Computed values

## LaMoO5 (P2_1/c)
r²SCAN results
bulk elastic modulus: 47 GPa

## cubic Ag2MoO4
r²SCAN results
bulk elastic modulus: 84 GPa

## TiWC2 (P63/mmc)
r²SCAN results
bulk elastic modulus: 314 GPa

## Co3ZnB2 (P6/mmm)
r²SCAN results
bulk elastic modulus: 228 GPa